Relaxed structures from a DFT study of the reaction SiH2I2* → SiH2I* + I* on Si-terminated NiSi2(111) precovered with 8.7 Cl per nm²

They can include metastable forms and reference structures, such as a clean host or a free molecule. Learned potentials proposed many of the starting structures, and made any amorphous part.

A slab (Cl10Ni36Si72), relaxed in rev-vdW-DF2 with the first 54 atoms held:
118
Lattice="11.5344 0 0 -5.7672 9.9891 0 0 0 30" pbc="T T F"
Si 0 2.22 6
Si 3.845 2.22 6
Si 7.69 2.22 6
Si -1.922 5.55 6
Si 1.922 5.55 6
Si 5.767 5.55 6
Si -3.845 8.879 6
Si 0 8.879 6
Si 3.845 8.879 6
Ni 1.922 1.11 6.785
Ni 5.767 1.11 6.785
Ni 9.612 1.11 6.785
Ni 0 4.44 6.785
Ni 3.845 4.44 6.785
Ni 7.69 4.44 6.785
Ni -1.922 7.769 6.785
Ni 1.922 7.769 6.785
Ni 5.767 7.769 6.785
Si 0 0 7.57
Si 3.845 0 7.57
Si 7.69 0 7.57
Si -1.922 3.33 7.57
Si 1.922 3.33 7.57
Si 5.767 3.33 7.57
Si -3.845 6.659 7.57
Si 0 6.659 7.57
Si 3.845 6.659 7.57
Si 1.922 1.11 9.139
Si 5.767 1.11 9.139
Si 9.612 1.11 9.139
Si 0 4.44 9.139
Si 3.845 4.44 9.139
Si 7.69 4.44 9.139
Si -1.922 7.769 9.139
Si 1.922 7.769 9.139
Si 5.767 7.769 9.139
Ni 0 0 9.924
Ni 3.845 0 9.924
Ni 7.69 0 9.924
Ni -1.922 3.33 9.924
Ni 1.922 3.33 9.924
Ni 5.767 3.33 9.924
Ni -3.845 6.659 9.924
Ni 0 6.659 9.924
Ni 3.845 6.659 9.924
Si 0 2.22 10.709
Si 3.845 2.22 10.709
Si 7.69 2.22 10.709
Si -1.922 5.55 10.709
Si 1.922 5.55 10.709
Si 5.767 5.55 10.709
Si -3.845 8.879 10.709
Si 0 8.879 10.709
Si 3.845 8.879 10.709
Si -1.882 3.31 12.263
Si 1.969 3.324 12.289
Si 5.807 3.306 12.288
Si -3.803 6.64 12.291
Si 0.015 6.641 12.273
Si 3.871 6.646 12.306
Si -5.734 9.983 12.302
Si -1.885 9.967 12.291
Si 1.941 9.967 12.275
Ni 0.052 2.231 13.018
Ni 7.735 2.193 13.031
Ni -1.894 5.51 13.027
Ni 0.026 8.847 13.042
Ni -3.791 8.853 13.045
Ni 3.903 2.191 13.053
Ni 1.928 5.55 13.054
Ni 5.819 5.514 13.06
Ni 3.85 8.878 13.062
Si 1.963 1.092 13.832
Si 3.85 4.428 13.774
Si 5.799 7.762 13.755
Si 5.828 1.066 13.857
Si 9.668 1.129 13.875
Si 7.743 4.402 13.896
Si -1.872 7.711 13.907
Si 1.933 7.756 13.912
Si 0.022 4.443 13.951
Si 0.114 2.243 15.4
Si 7.773 2.232 15.418
Si -1.918 5.451 15.423
Si 3.892 2.182 15.496
Si 5.779 5.547 15.496
Si 1.888 5.565 15.521
Si 0.039 8.812 15.455
Si -3.747 8.865 15.5
Si 3.918 8.949 15.492
Ni 3.829 4.425 15.993
Ni 5.826 7.792 15.974
Ni 1.986 1.096 16.097
Ni 5.83 1.056 16.112
Ni 9.755 1.193 16.176
Ni 7.622 4.443 16.179
Ni -1.86 7.671 16.185
Ni 2.051 7.831 16.181
Ni -0.002 4.429 16.298
Si 7.804 0.164 16.913
Si 5.67 3.284 16.905
Si 3.964 6.637 16.858
Si -3.86 6.723 16.941
Si 1.983 3.322 17
Si -1.877 9.932 16.994
Si -5.671 9.968 16.951
Si -1.281 2.969 17.596
Si -0.529 6.339 17.619
Cl 8.408 3.85 18.245
Cl 1.171 7.572 18.292
Cl 4.113 6.501 18.918
Cl 5.495 3.193 18.973
Cl 2.257 3.527 19.042
Cl 7.427 6.774 18.992
Cl 5.811 9.556 18.977
Cl -1.849 9.936 19.069
Cl -0.724 2.533 19.545
Cl -1.033 5.965 19.615
